Formula & Space group & System & Method & Remark & Result \\
\hline
α-cristobalite SiO2(101) with 4.9 single silanols per nm² & - & band of the Si-O stretch of O bonded to Al and Si (mixed with the Al-O stretch of O bonded to Al and Si; one mode per cell) at the reacting site after the step O-SiMe3* + AlCl3 → O-AlCl2* + SiMe3Cl (earlier: SiMe3(NMe2) binds at O-H and loses NMe2 as HNMe2), 1.6 nm² cell & PBEsol & such values missed their lab check in r2SCAN+rVV10; the product may have lower forms & harmonic frequency 1106 cm⁻¹ \\
aqueous-phase scission of the hafnium–oxygen bond in Hf(OH)F$_2$-OHf(OH)$_3$ (a molecular model for HfO$_2$) by the HF$_2$⁻ ion & - & explicit solvation by 3 further H2O, 1 mol dm⁻³ etchant, mechanism in which the metal first coordinates the new ligand & ωB97M-V/C-PCM//B3LYP-D4 & this method missed its lab check; the metal has fewer neighbors than in many solids, so may react far more easily than its film; the metal may hold too few waters; ωB97M-V's barriers on metals are below measured ones; forms with a further bridge, which can be much lower, were left out & Gibbs free energy barrier at 25 °C (largest rise from the reactants or any preceding minimum) 59.5 kJ/mol; log10 k (Eyring, per bond, k in s⁻¹, 25 °C, 1 M etchant) 2.4 \\
amorphous In-Zn oxide (In:Zn = 1:2) & - & Zn atom (bonded to 4 O at 1.96 to 1.99 Å), defect-free, quenched sample 4 & LAK on r²SCAN geometries & such values missed their lab check; a learned potential made the glass & C_Q(⁶⁷Zn) -10.4 MHz \\
interfacial diffusion of Co at the Ru(0001)/TiN(111) coincidence interface with N-terminated TiN & - & 16:13 coincidence cell, rotation angle 13.9°, TiN strained by 0.3% and 0.3% & PBEsol & the same calculation in r2SCAN missed its lab check; an idealized interface & segregation energy from the energetically most favorable site in bulk ruthenium (negative if exothermic) -0.22 eV \\
amorphous In-Ga mixed oxide with a molar In-to-Ga ratio of 2:1 & - & In atom (bonded to 6 O; 3.70 Å from the defect) at an O vacancy (charge +2; the missing O was bonded to 2 In and 1 Ga; nearest metals Ga at 2.6 Å, In at 2.6 Å, In at 2.8 Å, In at 3.2 Å and In at 3.4 Å) & r2SCAN & not checked against measurements; a learned potential made the glass; includes a lasting rearrangement of the glass; without the cell's charged background, about 0.2 eV higher per unit of positive charge; with the core hole its sign may differ & initial-state contribution to the In 1s binding energy shift from the average over In atoms in the defect-free film -0.06 eV; change in the atom's initial-state In 1s binding energy on introducing the defect 0.09 eV \\
an adlayer of CN on Al-terminated Ni2Al3(10-11) & - & 1.21 nm² cell & optB88-vdW//rev-vdW-DF2 & not checked against measurements & average formation energy per adsorbate at a coverage of 0.8 nm⁻², relative to gas-phase CH$_4$, NH$_3$ and H$_2$ 1.48 eV; average formation energy per adsorbate at a coverage of 4.1 nm⁻², relative to gas-phase CH$_4$, NH$_3$ and H$_2$ 1.68 eV; average formation energy per adsorbate at a coverage of 5.8 nm⁻², relative to gas-phase CH$_4$, NH$_3$ and H$_2$ 1.82 eV; average formation energy per adsorbate at a coverage of 8.3 nm⁻², relative to gas-phase CH$_4$, NH$_3$ and H$_2$ 2.13 eV \\
a free-standing (-111) film of 6 cation layers cut from monoclinic (P21/c) ZrO2 & - & 2×1 cell, bare, doped with 1 Si for Zr per 89 Å² cell, dopants in the second cation layer & r²SCAN+rVV10 & not checked against measurements & mean change on doping in the bond vectors of cation layer 1, counted from the face near the dopants 0.15 Å; mean change on doping in the bond vectors of cation layer 2, counted from the face near the dopants 0.22 Å; mean change on doping in the bond vectors of cation layer 3, counted from the face near the dopants 0.05 Å; mean change on doping in the bond vectors of cation layer 4, counted from the face near the dopants 0.02 Å; mean change on doping in the bond vectors of cation layer 5, counted from the face near the dopants 0.01 Å; mean change on doping in the bond vectors of cation layer 6, counted from the face near the dopants 0.01 Å \\
monoclinic ZrO2 & P21/c & interstitial Ta, with the pure elements as reservoirs & HSE06 & a lower state may be missing; a hybrid suits this metal reservoir poorly; not checked against measurements & defect formation energy at the valence band maximum (q = 0) 5.47 eV; defect formation energy at the valence band maximum (q = -1) 10.19 eV \\
gaseous Cu(acac)(py)⁺ & - & doublet, cation of: (acetylacetonato)(pyridine)copper & ωB97X-D3(BJ) & - & q$_{Hirshfeld}$(Cu) 0.71 e; Hirshfeld charge on the acac ligand -0.05 e; Hirshfeld charge on the pyridine ligand 0.34 e; Hirshfeld N$_α$ − N$_β$ for the Cu atom 0.66; Hirshfeld spin population on the acetylacetonato ligand 0.30; Hirshfeld-partitioned spin population on coordinated pyridine 0.04 \\
Mo3Al & Pm-3n & Cr3Si-type structure, in shear on (001) along [110], other stresses relaxed & r2SCAN & - & length of the most stretched Mo–Al bond at 38.5% shear strain 3.234 Å \\
alpha-aluminum oxide & No. 167 & $\mathrm{Ir_{Al}}$ center, charge -1, spin 1/2, about C1 symmetry, nucleus: Ir with 6 O at 2.04 to 2.27 Å, part of the defect and with the most spin & HSE06 & transition-metal guests' couplings missed their lab check; much of the isotropic part may be the PAW potential's error; the PAW potential made test molecules' isotropic parts too large; the orbital term is left out, and may be large; the isotropic part lacks core polarization; in a test radical the isotropic part was over 25% off the all-electron value & principal value of A(¹⁹³Ir) with the smallest absolute value 29.9 MHz; intermediate-magnitude principal value of the ¹⁹³Ir hyperfine tensor -32.6 MHz; iridium-193 hyperfine tensor eigenvalue with the largest absolute value -34.2 MHz \\
TaSi$_2$ (tantalum disilicide) & No. 180 & freestanding 0.37-nm-thick (10$\bar{1}$0)-oriented thin film, 5-layer slab, Si-terminated on both sides, outermost Si–Si interlayer spacing 0.66 Å before relaxation, transport along [0001] at 300 K & RPBE on rescaled r²SCAN geometries & not checked against measurements & width-normalized ballistic conductance 2.21 G₀/nm; specific ballistic conductance G$_b$/A 0.460 ×10¹⁵ S/m²; per-area ballistic conductance ratio (G/A)/(G/A)_bulk 1.38; (σ/τ)/(σ/τ)_bulk at equal constant τ 1.38 \\
the reaction Ti(N(CH3)2)3(Cp)* → Ti(N(CH3)2)2(Cp)* + N(CH3)2* on Si-terminated C54-TiSi2(111) precovered with 7.7 CH3 per nm² & - & 1.82 nm² cell & rev-vdW-DF2 & this method missed its lab check on clean surfaces' barriers; the barrier may be too high, as the path starts above the reactants' lowest state; the surface itself rearranges; the layer rearranges into a higher form than its reference, and a lower one may exist & apparent activation barrier, referenced to the gas-phase reactant 1.54 eV \\
amorphous GeSe & - & reaction Ge-Se + HCl → Ge-Cl + H-Se of one molecule with one Ge-Se bond, at one 2.48 Å bond picked for a low product, with the attacked Ge bonded to 2 Se and 2 Ge, and the leaving Se to 2 Ge at an angle of 86° to the bond, in the product & r²SCAN+rVV10 & a learned potential made the glass; other bonds change too; the molecule splits at another bond first & Bader atomic charge Q of the attacked germanium centre 0.60 e; Bader charge q(Se) of the leaving atom -0.12 e; Bader charge of the chlorine from the molecule -0.58 e; Bader charge of the transferred hydrogen -0.07 e \\
Si dangling bond backed by two Si and one O, with the dangling-bond Si swapped for B, near the SiO$_2$ interface on Si(001) & - & at a depth of 1.3 Å in the Si from interface 1 & HSE06 & one site in one model; not checked against measurements & passivation reaction energy (negative if exothermic) exchanging atoms with α-rhombohedral B and Si (Fermi level at mid-gap of Si) -0.38 eV \\
Ru(EtCp)2 adsorbed on GaN(0001), with NH2 on three in four of the top Ga atoms and NH3 on the rest & - & molecularly adsorbed at 0.95 per nm² & r²SCAN+rVV10 & the slab has an unscreened polarization field & adsorbate net charge from Bader analysis -0.03 e; VL shift upon adsorption 0.03 eV \\